Simulation summary

formula, system, method, remark, result
amorphous-phase InGaZnO₄, "H atom (neighbours Zn at 1.68 Å (which has 3 O), In at 1.98 Å (6 O); nearest O at 2.41 and 2.74 Å) at an O vacancy with one H 4.1 Å away (charge 0; as H on metal; the missing O was bonded to 2 In, 1 Ga and 1 Zn; the metals nearest to the vacant site are In at 1.9 Å, In at 2.1 Å, Zn at 2.2 Å, Ga at 3.3 Å and Ga at 3.4 Å)", LAK on r2SCAN geometries, not checked against measurements; a learned potential made the glass; it may ionize in a larger cell; this form is never the stable one in HSE06, A_iso(¹H) 12.5 MHz; principal ¹H hyperfine coupling constant of least magnitude 11.9 MHz; second-strongest principal hyperfine coupling to the hydrogen-1 nucleus 12.0 MHz; principal value of A(¹H) with the largest magnitude 13.7 MHz
amorphous In-Ga-Zn-O (In:Ga:Zn = 1:3:6), H that isn't a hydroxyl's at an O vacancy holding one H (charge 0; with one electron trapped on metals), r2SCAN meta-GGA, not checked against measurements; a learned potential made the glass; such forms are almost never the stable ones; some sites may ionize in a larger cell, "isotropic ¹H hfcc, average of the 5 sites where it's bound to 1 In and 1 Zn 71 MHz; ¹H A_iso, averaged over the 7 sites where it is bonded to 2 Zn 65 MHz"
amorphous In-Ga-Zn-O (In:Ga:Zn = 4:1:1), H that isn't a hydroxyl's at an O vacancy holding one H (charge 0; with one electron trapped on metals), HSE06 on r2SCAN geometries, not checked against measurements; a learned potential made the glass; such forms are almost never the stable ones; most sites may ionize in a larger cell; some sites aren't minima in HSE06; some sites ionize in HSE06; some sites have a separate and much higher structure than the next lower charge's, "mean ¹H A_iso over 10 sites 34 MHz; min a_iso(¹H) over 10 sites 6.0 MHz; ¹H isotropic hyperfine parameter (upper end of the range over 10 sites) 91 MHz; ¹H isotropic hyperfine coupling (A_iso) scatter (1σ, N = 10 sites) 31 MHz"
amorphous In-Ga-Zn-O (In:Ga:Zn = 3:2:1), "H atom (neighbours Ga at 1.57 Å (which has 3 O), Zn at 1.93 Å (4 O); nearest O at 2.43 and 2.63 Å) at an O vacancy with one H 3.4 Å away (charge 0; as H on metal; the missing O was bonded to 1 Ga and 3 Zn; the metals nearest to the vacant site are Zn at 1.7 Å, Ga at 1.8 Å, Zn at 2.0 Å, In at 3.2 Å and Ga at 3.5 Å)", r2SCAN meta-GGA, not checked against measurements; a learned potential made the glass; this form is never the stable one in HSE06, A_iso(¹H) 4.7 MHz; principal ¹H hyperfine coupling constant of least magnitude 3.6 MHz; second-strongest principal hyperfine coupling to the hydrogen-1 nucleus 3.9 MHz; principal value of A(¹H) with the largest magnitude 6.7 MHz
amorphous In-Ga-Zn-O (In:Ga:Zn = 3:1:2), "H atom (neighbours Ga at 1.65 Å (which has 4 O), In at 2.38 Å (3 O); nearest O at 2.71 and 2.73 Å) at an O vacancy holding one H (charge 0; as H on metal; the missing O was bonded to 2 In and 1 Ga; nearest metals Ga at 1.8 Å, In at 2.4 Å, In at 2.5 Å, Ga at 3.1 Å and Zn at 3.2 Å)", LAK on r2SCAN geometries, not checked against measurements; a learned potential made the glass; it may ionize in a larger cell; this form is never the stable one in HSE06, A_iso(¹H) 98 MHz; principal ¹H hyperfine coupling constant of least magnitude 92.0 MHz; second-strongest principal hyperfine coupling to the hydrogen-1 nucleus 94.0 MHz; principal value of A(¹H) with the largest magnitude 107 MHz
amorphous In-Ga-Zn-O (In:Ga:Zn = 1:1:2), "H atom (neighbours Ga at 1.90 Å (which has 4 O), Zn at 2.02 Å (4 O), In at 2.05 Å (3 O); nearest O at 2.50 and 2.64 Å) at an O vacancy holding one H (charge 0; as H on metal; the missing O was bonded to 1 In, 1 Ga and 2 Zn; nearest metals In at 1.6 Å, Zn at 2.3 Å, Zn at 2.4 Å, Ga at 2.4 Å and Ga at 3.5 Å)", HSE06 on r2SCAN geometries, not checked against measurements; a learned potential made the glass; this form is never the stable one in HSE06, A_iso(¹H) 209 MHz; principal ¹H hyperfine coupling constant of least magnitude 202 MHz; second-strongest principal hyperfine coupling to the hydrogen-1 nucleus 205 MHz; principal value of A(¹H) with the largest magnitude 219 MHz